Simulation summary

[r2SCAN+rVV10] P6/mmm TaB2(0001) on R-3c Al2O3(0001) (remark: this method failed a lab check: work of separation): work of separation = 1.45 J/m²
[r2SCAN+rVV10] ruthenium(0001) coating on lanthanum indate (010): spacing = 1.89 Å
[r2SCAN+rVV10] I-42d MgGeAs2(001) on I-42m Cu2CdGeTe4(001): work of separation = 0.66 J/m², shortest distance across = 2.39 Å, interface dipole = 0.30 eV
[r2SCAN+rVV10 with HSE06 band edges] Fm-3m ZrO2(110) on R-3m CuCrO2(1-102): valence offset (film less substrate) = -1.93 eV, conduction offset (film less substrate) = -0.20 eV